Simulation summary

Formula  System  Theory  Remark  ⁷¹Ga C_Q [MHz]
amorphous InGaZnO4 of low density (5.24 g/cm³)  Ga atom (bonded to 4 O at 1.82 to 1.87 Å), defect-free, quenched sample 1  r2SCAN with semicore states  such values missed their lab check; a learned potential made the glass  13.9